r2SCAN run on V₂Rh₂Pd (P4/mbm, No. 127) finished: average volume per atom = 14.2 A^3/atom
r2SCAN run on La₂H₄Po (R-3m, No. 166) finished: average volume per atom = 17.3 A^3/atom